* monoclinic Na₃TeCl₇ [Cm, monoclinic]: r²SCAN+rVV10 mean Bader charge (Na) 0.89 e, mean Bader charge (Te) 1.84 e, mean Bader charge (Cl) -0.65 e
* C6H3O2NCl2 [P-1]: r²SCAN+rVV10 mean Bader charge (C) 0.09 e, mean Bader charge (H) 0.13 e, mean Bader charge (O) -0.47 e, mean Bader charge (N) 0.38 e, mean Bader charge (Cl) -0.19 e
* orthorhombic La₄SbNSe₂ [Cmcm, orthorhombic]: r²SCAN+rVV10 mean Bader charge (La) 1.61 e, mean Bader charge (Sb) -1.78 e, mean Bader charge (N) -1.69 e, mean Bader charge (Se) -1.49 e
* tetragonal YCrMnSi₂ [I-4m2, tetragonal]: DFT (r2SCAN) mean Bader charge (Y) 1.69 e, mean Bader charge (Cr) 0.46 e, mean Bader charge (Mn) 0.26 e, mean Bader charge (Si) -1.21 e
* triclinic C₆H₁₈Cl₂N₂O₄ [P1, triclinic]: r²SCAN+rVV10 mean Bader charge (C) 0.47 e, mean Bader charge (H) 0.33 e, mean Bader charge (O) -1.22 e, mean Bader charge (N) -1.14 e, mean Bader charge (Cl) -0.75 e
* rhombohedral Na₃MnRh₃S₈ [R-3m, rhombohedral]: DFT (r2SCAN) mean Bader charge (Na) 0.86 e, mean Bader charge (Mn) 1.35 e, mean Bader charge (Rh) 0.65 e, mean Bader charge (S) -0.73 e
* trigonal RbY(SeO₄)₂ [P-3m1, trigonal]: DFT (r2SCAN) mean Bader charge (Rb) 0.91 e, mean Bader charge (Y) 2.38 e, mean Bader charge (Se) 3.05 e, mean Bader charge (O) -1.17 e
* tetragonal SrAu₂P [I-4m2, tetragonal]: DFT (r2SCAN) mean Bader charge (Sr) 1.47 e, mean Bader charge (Au) -0.56 e, mean Bader charge (P) -0.35 e
* orthorhombic Sr₄Pd₃Si [Pmm2, orthorhombic]: DFT (r2SCAN) mean Bader charge (Sr) 1.31 e, mean Bader charge (Pd) -1.42 e, mean Bader charge (Si) -0.98 e
* rhombohedral Cs₄KCuSb₂ [R-3m, rhombohedral]: r²SCAN+rVV10 mean Bader charge (Cs) 0.64 e, mean Bader charge (K) 0.77 e, mean Bader charge (Cu) -0.34 e, mean Bader charge (Sb) -1.50 e
* AgRhTe4 [P2/m]: r²SCAN+rVV10 mean Bader charge (Ag) 0.09 e, mean Bader charge (Rh) -0.17 e, mean Bader charge (Te) 0.02 e
* monoclinic Ba₂SrMoO₆ [P2₁/c, monoclinic]: DFT (r2SCAN) mean Bader charge (Ba) 1.60 e, mean Bader charge (Sr) 1.58 e, mean Bader charge (Mo) 2.89 e, mean Bader charge (O) -1.28 e